First-principles data

Crystal	Symmetry	System	Method	Remark	Substitution energy [eV]
Al2 In1 N5 Sc2	R-3m, #166	Zn substituting for Al (ZnAl), 1 in 8	DFT-PBE	-	3.73
C2 Si1 W1	P3m1, #156	Al substituting for Si (AlSi) (site 2 of 2), 1 in 8	DFT-PBE	-	0.49
In1 Te1	-	Zn substituting for In (ZnIn) in a sheet, 1 in 18	PET-OMat-S (machine-learned potential)	-	0.31
Pd2 Si1	P31m, #157	Ag substituting for Pd (AgPd) (4-fold site), 1 in 18	PET-OMat-S (machine-learned potential)	-	1.48
δ-Pd2Al3	P-3m1	Cd substituting for Al (6-fold site), 1 in 18	DFT-r2SCAN	-	1.36
Cr1 N3 Sr3	P63/m, #176	Co substituting for Cr (CoCr), 1 in 4	SevenNet-0 (machine-learned potential)	-	2.08
Al2SbAs	P-4m2	Te substituting for As, 1 in 8	PET-OMat-S (machine-learned potential)	-	0.36
Hg2 Te3 Zn1	C2, #5	Au substituting for Hg (AuHg), 1 in 8	PET-OMat-S (machine-learned potential)	-	0.33
Ga1 S1	-	Sn substituting for Ga (SnGa) in a sheet, 1 in 18	DFT-PBE	-	1.85
NiZnAl4	I422	Cd substituting for Zn, 1 in 4	optB88-vdW	doubtful: it includes the strain energy of another functional's geometry	1.31
MgCd2ZnS2O2	Amm2	P substituting for S (next to 2 Zn), 1 in 8	DFT-PBE	-	2.48
defect chalcopyrite ZnGa2S4	I-4	Si substituting for Ga (site 1 of 2), 1 in 10	DFT-r2SCAN	-	2.49